First-principles data

- tetragonal BaCrO₄ (I4₁/a): PBE density 4.34 g/cc, decomposition energy ΔEd (compound minus competing phases) 29 meV per atom, cohesion energy 5.51 eV/atom; vs observed: BaCrO4 (Pnma): density = 4.5 g/cm³ (288 K, printed as specific gravity)
- Na3Fe5O8 (P-4), transition: Curie: r2SCAN+U fit to orders, Monte Carlo TC (energy-mapping method) 531 K
- BaMgF4 (Cmc21): PBE total magnetic moment per atom 0.00 μB per atom
- tetragonal Cs₂AgF₆ (I4/mmm), element: Ag: PBEsol+U+V average U value from linear response theory 5.05 eV, linear-response inter-site V averaged over the ligands 1.30 eV, d character of the VBM (PBEsol+U+V) 21 %
- UIr2 (Fd-3m): PBE total magnetic moment per atom 0.00 μB per atom
- orthorhombic LuNiGe₂ (Immm): r²SCAN enthalpy of formation -0.66 eV/atom
- cubic MgAuIn (F-43m), pair: In Mg: a learned potential energy cost of the most favorable two-atom site exchange from a machine learning interatomic potential, in cells relaxed by that potential and not by DFT 0.36 eV, lowest alternative site-ordering energy with the crystal as zero, by MLIP on cells optimised with the MLIP and not DFT (smallest cells, or any cell when clearly below zero) 30 meV per atom
- Na2Cu2TiSe4 (Cm): PBE enthalpy of formation -0.86 eV/atom
- RbMn4AsSe3 (I4mm): r2SCAN+rVV10 maximum local moment m_max 4.04 Bohr magnetons, magnetization 0.00 T, magnitude of the spin polarisation P at the Fermi energy 0.0 %, E(lowest non-FM order) − E(FM) -356 meV per magnetic atom
- trigonal Zr₂Cd₄O (P-3m1): r²SCAN enthalpy of formation -0.79 eV/atom
- BaFeH8 (Amm2): r²SCAN enthalpy of formation -0.18 eV/atom
- triclinic LiH₂PO₄ (P1): r2SCAN+D4 total magnetic moment per atom 0.00 μB per atom
- monoclinic Li₃CrN₃ (Cc): a learned potential, on a structure that the potential relaxed and DFT didn't volume of the MLFF-optimized structure without DFT optimization 10.57 Å³/atom, E_f (MLIP energy and geometry, not DFT-relaxed) -0.492 eV/atom, MLP-predicted formation energy with respect to competing phases for a structure relaxed by the MLP only, without DFT 125 meV per atom
- Mg5Mn2O8 (Immm): PBE+U calculated band gap Eg 1.14 eV
- tetragonal NaMn₂FeO₄ (I-4): r2SCAN+U mean atomic volume 13.2 Å³/atom
- TiVGe (I4/mmm): r²SCAN bulk modulus B 160 GPa